{"formula": "delafossite LaCuO2", "sg": "R-3m", "case": "+1.5% biaxial strain in the (11-20) plane", "xc": "vdW-DF", "remark": "doubtful", "hole eff. mass (directional harmonic avg.) [m0]": 2.281}
{"formula": "tetragonal CoRuSi", "sg": "P4/nmm", "case": "-3% biaxial strain in the (001) plane", "xc": "SevenNet-l3i5 (machine-learned potential)", "E_strain [meV atom⁻¹]": 13.38, "half-trace of the in-plane stress tensor (compression negative) [GPa]": -5.266}